Calculated properties

## B4 OZn, substitutional P impurity at the O site (PO), overall spin moment 0 μB when the defect charge is +5, 1 μB when it is +4, metastable arrangement when it is +5
HISS results
remark: it has rearranged away from the named sites; the same atoms are lower as another defect; one charge is never the lowest (negative U); an unsure charge correction; from an extrapolated curve; such barriers missed their lab check, and real ones can be far lower
classical e⁻ capture barrier (CCD curve crossing, q$_{initial}$ = +5): 0.00 eV
non-radiative electron-capture barrier by Marcus theory, starting from charge state +5: 0.00 eV
ΔE$_{b}$ for h⁺ capture (Marcus), initial charge state +4: 0.10 eV

## NbSi2 (P6222), C migration by the interstitial mechanism, at the highest saddle for diffusion within the (001) plane, C next to 2 Si and 1 Nb
r2SCAN results
remark: rough, from a coarse k-mesh
Ω$_{rel}$: 7.2 Å3

## amorphous In-Ga-Zn oxide (In:Ga:Zn = 3:1:2), O atom (neighbours Ga at 1.85 Å (which has 4 O), Zn at 2.00 Å (3 O), In at 2.05 Å (5 O), Zn at 2.42 Å (6 O); 2.78 Å from the defect) at an O vacancy (charge 0; the missing O was bonded to 1 In and 2 Zn; nearest metals Zn at 1.7 Å, Zn at 1.8 Å, In at 1.8 Å, In at 3.2 Å and Ga at 3.5 Å)
r²SCAN with half a core hole results
remark: such values missed their lab check; a learned potential made the glass
O K-edge XANES onset shift (same atom, with defect minus without): -0.23 eV
change in oxygen K-edge X-ray absorption centroid energy from that of the same atom without the defect: -0.22 eV

## NTi (Fm$\bar{3}$m, cubic), (100) cleavage with W replacing Ti atoms at the fracture plane, W coverage 2.79 nm⁻², i.e. 1 per 4 surface primitive cells, neutral supercell, 2.12 Å interplanar spacing at the cut, both fracture faces terminated by Ti and N
r2SCAN results
decohesion energy without relaxation at a separation of 0.25 Å beyond the equilibrium interplanar spacing: 0.504 J/m²
decohesion energy without relaxation at a separation of 0.37 Å beyond the equilibrium interplanar spacing: 0.902 J/m²
decohesion energy without relaxation at a separation of 0.45 Å beyond the equilibrium interplanar spacing: 1.173 J/m²
decohesion energy without relaxation at a separation of 0.65 Å beyond the equilibrium interplanar spacing: 1.797 J/m²
decohesion energy without relaxation at a separation of 0.9 Å beyond the equilibrium interplanar spacing: 2.387 J/m²
decohesion energy without relaxation at a separation of 1.4 Å beyond the equilibrium interplanar spacing: 3.010 J/m²

## a-In–Ga–Zn–O with cation ratio In:Ga:Zn = 1:2:1, O atom (bonded to 2 Ga and 1 Zn; 2.90 Å from the defect) at an O vacancy holding one H (charge -1; as H on metal; the missing O was bonded to 1 In, 1 Ga and 1 Zn; nearest metals Zn at 1.7 Å, Ga at 1.9 Å, In at 2.6 Å, Ga at 3.0 Å and Ga at 3.4 Å)
r2SCAN results
remark: not checked against measurements; a learned potential made the glass; it may ionize in a larger cell; metals trap two of the electrons, and in HSE06 such forms are almost never as stable as charge +1; without the cell's charged background, about 0.2 eV higher per unit of positive charge; with the core hole its sign may differ
O 1s binding energy shift in the initial-state approximation, relative to the O mean in the pristine film: 0.04 eV
initial-state O 1s core-level binding energy shift relative to the same atom in the defect-free structure: -0.10 eV

## N/Mo(100) (single adatom)
PBEsol results
remark: the same calculation in r2SCAN+rVV10 missed its lab check on barriers; probably depends on the cell's size
lowest hopping diffusion barrier: 1.202 eV

## β-Ga$_{2}$O$_{3}$ (C2/m, monoclinic), substitutional S impurity at the O site next to the Ga vacancy (SO–VGa), CN(Ga site) = 4 O at 1.84 Å on average, CN(O site) = 3 Ga at 1.87 Å on average, total moment 1 μ_B in the +2 charge state and 0 μ_B in the +1 charge state, using the metastable structure of the +1 charge state
DD-r²SCAN results
remark: it has rearranged away from the named sites; one charge is never the lowest (negative U); the same atoms are lower as another defect; such values missed their lab check
vertical transition energy for radiative electron capture, initial charge state +2: 0.14 eV
Franck-Condon photoionization energy for electron release from charge +1: 3.41 eV

## bare Si(111), with adatoms and rest atoms (2×2), C atom (in CH3; bonded to 3 H, and to Si of the surface; one of 2 alike) of reacted InMe3 (split into CH3In (on Si) and 2 × CH3 (on Si)), adsorption density 0.65 nm⁻²
PBEsol ΔSCF on r²SCAN+rVV10 geometries results
remark: not checked against measurements; the real surface's full reconstruction is left out; other products may be lower
C 1s binding energy shift with respect to C bound to 3 H and one In in gaseous trimethylindium: -0.78 eV

## 4H-polytype SiC(000$\bar{1}$) with one H atom bonded to each outermost C, etch step (*Si)2CH2 → the surface without it + CH2(g) (CH2 leaving; once the site has reacted with 1 H2), 0.98 nm² slab cell
ωB97M-V//r²SCAN+rVV10 results
remark: r2SCAN+rVV10 missed its lab check on barriers; a spin crossing wasn't calculated; no saddle was found; on the hexagonally stacked one of this polytype's two terraces
barrier height: 4.99 eV

## interstitial Ag atom in organosilicate glass (SiCOH) with one methyl per three Si atoms, averaged over the lowest-energy site in each cell
r²SCAN+rVV10 on r²SCAN geometries results
remark: not checked against measurements; the glass is a bond-switching model
(0/1+) CTL above the VBM: 3.87 eV
(1-/0) CTL above the VBM: 4.79 eV

## amorphous Ga-Zn mixed oxide with a molar Ga-to-Zn ratio of 1:1, O atom (bonded to 2 Ga and 1 Zn; 3.24 Å from the defect) at interstitial H (charge -1; as H on metal; nearest metals Zn at 1.6 Å, Zn at 1.7 Å, Ga at 2.8 Å, Ga at 3.3 Å and Zn at 3.4 Å)
LAK on r²SCAN geometries results
remark: such values missed their lab check; a learned potential made the glass; usually not the lowest form at this charge; includes a lasting rearrangement of the glass
¹⁷O NMR quadrupolar coupling parameter C_Q: 4.57 MHz

## zinc-blende GaP (F$\bar{4}$3m, cubic), Au$_{i}$ migration, path: the lowest for long-range travel, charge -1
PBEsol results
remark: a rival form or path lies close; not checked against measurements
migration volume ΔV$_{m}$ = ∂E$_{m}$/∂P: -1.2 Å3
biaxial strain sensitivity of the activation energy for migration, (001) plane, tension positive, signed minimum over orientations: -25 meV/%
strain derivative of the migration barrier for biaxial strain in the (001) plane (tensile positive), maximum over orientations: 60 meV/%
min. dE_m/dε over orientations (uniaxial stress ∥ [110], tensile ε > 0): -37 meV/%
max. dE_m/dε over orientations (uniaxial stress ∥ [110], tensile ε > 0): 72 meV/%

## otherwise adsorbate-free InN(10$\bar{1}$0) surface, reaction GeH4(g) + NH2* → NH(GeH3)* + H2(g) (exchange with a surface group; the two bonds swap partners) at a surface In atom, neighbouring N site occupied by H, cell area 1.61 nm²
RPBE//r²SCAN+rVV10 results
remark: not checked against measurements; the surface rearranged as it relaxed
adsorption energy prior to reaction, negative for binding: 0.08 eV
reaction energy after desorption of the gaseous product, relative to the separated reactants: 0.52 eV
reaction energy excluding product desorption (separated reactants to adsorbed products): 0.57 eV
energy cost of desorbing the gaseous product from the surface: -0.05 eV

## formation of GeH$_{3}$SiH$_{2}$Cl from GeH$_{4}$ and SiHCl via gas-phase insertion
ωB97X-D3(BJ) results
ΔS‡(298 K, 1 bar) relative to separated reactants on the singlet surface: -135.4 J/(mol K)
ΔZPVE from the separated reactants to the singlet TS: 5.4 kJ/mol

## rutile GeO2 (P42/mnm), Rh on Ge's site, charge +1, spin 1, about D2h symmetry, nucleus: Ge with 6 O at 1.85 to 1.91 Å, 2.93 Å from the atom with the most spin, mean of 2 alike
PBEsol on HSE06 geometries results
⁷³Ge NQCC (eQV_zz/h): 18.2 MHz
N↑ − N↓ in the atom's Voronoi cell: -0.003 electrons

## N$_{2}$O/Pd(111), clean surface, intact molecule, surface coverage 0.95 nm^-2
vdW-DF2 results
remark: the same calculation in r2SCAN+rVV10 missed its lab check
adsorption energy (negative if bound): -0.20 eV

## reaction Ru(EtCp)2(g) + 31/3 O3(g) → Ru(s) + 14 CO2(g) + 6 H2(g) + 3 H2O(g)
r²SCAN+rVV10//rev-vdW-DF2 results
remark: this method missed its lab check, putting depositions too far uphill
reaction energy (electronic): -78.96 eV
reaction free energy ΔG(T = 200 °C, p$_{i}$ = 1 bar for each gas): -86.86 eV
reaction free energy ΔG(T = 300 °C, p$_{i}$ = 1 bar for each gas): -88.38 eV
reaction free energy ΔG(T = 400 °C, p$_{i}$ = 1 bar for each gas): -89.89 eV

## monoclinic HfO$_{2}$ (P2$_{1}$/c, monoclinic), substitutional Lu impurity at the Hf site next to Cu in an interstitial position (Lu$_{Hf}$–Cu$_{i}$), charge -1, spin 1/2, about C1 symmetry, nucleus: Hf with 7 O at 2.07 to 2.28 Å and 1 Cu at 2.69 Å, 2.69 Å from the atom with the most spin
r²SCAN on HSE06 geometries results
remark: hardly checked against measurements for such a metal; this charge is never the stable one; the orbital term is left out, and may be large; the isotropic part lacks core polarization
isotropic hyperfine coupling constant of ¹⁷⁷Hf: -5.66 MHz
¹⁷⁷Hf dipolar HFC A$_{dip}$ (A∥ = A$_{iso}$ + 2A_dip): 3.03 MHz

## the aqueous cleavage of the Si-O bond of Si(C2H5)(OH)2-OSiH3 (a cluster model of a low-k film or a silane's monolayer) by H3PO4, 3 further explicit waters, etchant at 1 mol/L, associative path
ωB97M-V/SMD//B3LYP-D4 results
remark: this method missed its lab check
Gibbs free energy of the product complex relative to the separated reactants at 25 °C: 26.9 kJ/mol

## Al_Mo at the coincidence interface of tetragonal MoSi$_{2}$(110) with 3C-SiC(111) terminated by Si, solute on an Mo site 1.2 Å from the interface, one per 0.71 nm², 4:9 cell match, 0.1° rotation, SiC strain -2% and -2.3%
r2SCAN results
remark: not checked against measurements; an idealized interface, with no sites tried inside the SiC
E$_{seg}$ vs. substitutional solute in bulk MoSi$_{2}$ (E$_{seg}$ < 0: segregation favored): -1.90 eV

## amorphous In-Ga oxide (In:Ga = 1:5), Ga atom (bonded to 5 O; 3.72 Å from the defect) at interstitial H (charge -1; as a hydroxyl; nearest metals Ga at 2.2 Å, Ga at 2.4 Å, In at 2.7 Å, In at 3.0 Å and Ga at 3.2 Å)
LAK on r²SCAN geometries results
remark: such values missed their lab check; a learned potential made the glass; metals trap two of the electrons, and in HSE06 such forms are almost never as stable as charge +1; includes a lasting rearrangement of the glass
C_Q(⁷¹Ga): 9.8 MHz

## α-quartz SiO2 (P3221), Hf on Si's site next to N on O's site, in its lowest form at each charge
HSE06 results
remark: the supercell may bias an open shell's anisotropy; depends on the cell's size; not checked against measurements
lowest diagonal component of the elastic dipole tensor in its principal axes, for charge state +2 and a Fermi level at the valence band edge (positive if it swells the crystal): -22.8 eV
middle principal elastic dipole moment at charge +2, Fermi level at VBM (sign convention: positive expands the crystal): 3.1 eV
largest principal value of the elastic dipole tensor in charge state +2 with the Fermi level at the VBM (positive for lattice expansion): 14.4 eV

## homogeneous gas reaction Si(CH$_{3}$)$_{4}$ + H → Si(CH$_{2}$)(CH$_{3}$)$_{3}$ + H$_{2}$ (abstraction by H)
CCSD(T)//ωB97X-D3(BJ) results
remark: the same calculation in ωB97M-V missed its lab check on activation energies
ΔH‡ (298 K, doublet path, vs. separated reactants): 37.0 kJ/mol

## aqueous cleavage of the Si-O bond of Si(CH$_{2}$CH$_{2}$CF$_{3}$)(OH)$_{2}$-OSiH$_{3}$ (a cluster model of a low-k film or a silane's monolayer) by H$_{3}$PO$_{4}$, 3 additional explicit water molecules, 1 M etchant, associative mechanism, second alternative to the lowest pathway found
PBE0-D3(BJ)/SMD//B3LYP-D4 results
remark: this method missed its lab check
ΔG‡ at 25 °C (maximum rise in G from the reactants or any prior minimum): 83.4 kJ/mol